r2SCAN run on Si at the Σ3 (111)[1-10] symmetric tilt grain boundary in bcc Mo, most stable interstitial site, one solute atom per 0.69 nm² (remark: this method missed its lab check) finished: segregation energy relative to a substitutional site in bulk Mo (negative = favorable segregation) = -0.72 eV